{"compound": "amorphous indium gallium zinc oxide with an atomic ratio of In:Ga:Zn = 2:2:1", "system": "O atom (bonded to 1 In, 1 Ga and 1 Zn at 1.84 to 2.20 Å), pristine structure from quench run 7", "method": "r2SCAN with semicore states", "remark": "such values missed their lab check; a learned potential made the glass", "¹⁷O quadrupole coupling constant (C_Q) [MHz]": -3.27}